DFT results

PBEsol predicts that Cl5 Cu1 Fr2 (P4/mmm) has a bulk modulus of 12 GPa.
WC gives Ga2 Pt1 Ru1 (Fm-3m) (remark: doubtful) a mean Fermi velocity ⟨v_F⟩ of 4.330 10⁵ m/s.
LDA gives cubic perovskite BaMoO3 (-3% axial strain in the [111] direction) an electronic density of states near the Fermi level (within about 0.2 eV) of 0.375 states/eV per atom.
SG4 gives F7 In1 Sc2 (Cmmm) a hole effective mass m_h* harmonically averaged over directions of 3.016 m_e.
PBEsol predicts that Al4 Mo1 Ru5 (P4/mmm) has a bulk modulus of 233 GPa.
BLYP predicts that MgSi4 (I4/m) has an electronic density of states near the Fermi level (within about 0.2 eV) of 0.384 states/eV per atom.
LDA gives Al1 O6 Pb2 Ta1 (Fm-3m) a hole effective mass m_h* harmonically averaged over directions of 0.418 m_e.
PBEsol gives TiPdGe (F-43m) an elastic stiffness coefficient c44 of 77.60 GPa, a polycrystalline Poisson's ratio ν (Hill average) of 0.337, a polycrystalline longitudinal sound velocity of 5.501 km s⁻¹, a transverse wave speed c_T in a polycrystalline solid of 2.729 km s⁻¹ and an elastic Debye temperature θ_D of 355.0 K.
r2SCAN predicts that Mg1 Na1 O4 V1 (Cmcm) has a V/N of 11.8 Å^3/atom.
PBEsol gives Y2AlC (R-3m) a minimum optical phonon frequency ω_min at the Γ point (imaginary modes negative) of 131.3 1/cm.
r2SCAN gives Al2PSb (R3m) (at 4 GPa) (remark: without LO-TO splitting) a maximum zone-center phonon frequency (no LO-TO splitting) of 447 1/cm.
HSE06 predicts that Ag2 Te4 Zn1 Zr1 (I-4) has an effective mass of electrons of 0.49 m_e.
PET-OMat-S (machine-learned potential) predicts that Ca1 P2 Ru2 Sr1 (Imma) has a maximum phonon frequency at Γ (simulation cell) of 366.9 1/cm.
PET-OMat-S (machine-learned potential) gives RuPdSi2 (Pmc21) (remark: without LO-TO splitting) a maximum zone-center phonon frequency (no LO-TO splitting) of 420 1/cm.
HSE06 predicts that Ag1 Ba2 Pd2 (C2/m) has an electronic density of states near the Fermi level (within about 0.4 eV) of 0.374 states/eV per atom and a maximum phonon frequency at Γ (simulation cell) of 126.2 1/cm.
optB88-vdW gives ZnAl2O4 spinel (Fd-3m) (-1% biaxial strain in the (110) plane) a calculated E_gap of 4.06 eV.